Simulation summary

cubic Mo2TaNb (space group Fm-3m, #225) by DFT (PBEsol) => density of states within about 0.2 eV of the Fermi level 0.587 states/eV per atom, Drude plasma energy (mean over directions) 8.246 eV, resistivity times mean free path, ρλ (mean over directions) 6.520 10⁻¹⁶ Ω m²
gamma-titanium aluminide (space group P4/mmm, #123), -1% uniaxial strain along [110] by DFT (PBEsol) => density of states within about 0.2 eV of the Fermi level 0.895 states/eV per atom, mean Fermi velocity 3.755 10⁵ m/s, Drude plasma energy (mean over directions) 4.964 eV, resistivity times mean free path, ρλ (mean over directions) 8.521 10⁻¹⁶ Ω m², energy relative to the unstrained cell 0.557 meV/atom, uniaxial stress, positive in tension -1.058 GPa
trigonal MoNbTa (space group P3m1, #156) by DFT (PBEsol) => density of states within about 0.2 eV of the Fermi level 0.903 states/eV per atom, shear modulus (Hill average) 64.74 GPa, Young's modulus (Hill average) 176.7 GPa, elastic constant C11 307.6 GPa, elastic constant C12 173.9 GPa, elastic constant C13 186.1 GPa
bcc tantalum metal by DFT (r2SCAN) => density of states within about 0.2 eV of the Fermi level 1.264 states/eV per atom, mean Fermi velocity 6.125 10⁵ m/s
Ti2NbC2N (space group I4mm) by DFT (PBEsol) => density of states within about 0.2 eV of the Fermi level 0.348 states/eV per atom, shear modulus (Hill average) 208.6 GPa, Young's modulus (Hill average) 506.4 GPa, elastic constant C11 567.6 GPa, elastic constant C12 190.9 GPa, elastic constant C13 129.4 GPa
hexagonal WZrSi2 (space group P-6m2, #187) by DFT (r2SCAN) => density of states within about 0.2 eV of the Fermi level 0.745 states/eV per atom, mean Fermi velocity 4.183 10⁵ m/s, Drude plasma energy (mean over directions) 4.772 eV, Drude plasma energy (in the basal plane) 4.753 eV, Drude plasma energy (along c) 4.811 eV, resistivity times mean free path, ρλ (mean over directions) 10.61 10⁻¹⁶ Ω m²
hcp Cd (space group P63/mmc) by DFT (r2SCAN) (remark: doubtful: it relaxed to a cell whose proportions differ from the given one's by over 8%) => density of states within about 0.2 eV of the Fermi level 0.261 states/eV per atom
hexagonal IrCu (space group P-6m2, #187) by SCAN => density of states within about 0.2 eV of the Fermi level 1.099 states/eV per atom
α-titanium (space group P63/mmc, #194) by DFT (r2SCAN) => density of states within about 0.2 eV of the Fermi level 0.901 states/eV per atom, mean Fermi velocity 3.160 10⁵ m/s, shear modulus (Hill average) 52.86 GPa, Young's modulus (Hill average) 137.9 GPa, elastic constant C11 188.9 GPa, elastic constant C12 89.16 GPa [experiment: shear modulus = 44.8 GPa (polycrystal, 298 K), Young's modulus = 105 GPa (alpha, polycrystal), C11 = 162.4 GPa (single crystal), C12 = 92 GPa (α, hexagonal close-packed, single crystal, 298 K, adiabatic)]
CsCl-type CuSc by AM05 => density of states within about 0.2 eV of the Fermi level 0.674 states/eV per atom, mean Fermi velocity 4.852 10⁵ m/s
auricupride (Cu3Au) by SCAN => density of states within about 0.2 eV of the Fermi level 0.265 states/eV per atom
Ti2CGe MAX phase (space group P63/mmc), +1% biaxial strain in the (0001) plane by DFT (PBEsol) => density of states within about 0.2 eV of the Fermi level 0.398 states/eV per atom, energy relative to the unstrained cell 2.626 meV/atom, mean in-plane stress, positive in tension 3.139 GPa